PtPd3 [Cmmm] was studied in MS0, where its density of states within about 0.2 eV of the Fermi level equals 1.723 states/eV per atom, its mean Fermi velocity equals 2.992 10⁵ m/s and its energy relative to the Pm-3m structure equals -1.42 meV/atom. Within PBEsol, LuAlTa2O8 [Imm2] (remark: without LO-TO splitting) is found to have a highest zone-center phonon of 846 cm-1. Within SCAN, Be2Cu [Fd-3m] is found to have a calculated band gap of 0.00 eV. Ga₂MgSe₄ [R3̄m] was studied in PET-OMat-S+D3(BJ) (machine-learned potential), where its bulk modulus equals 30 GPa.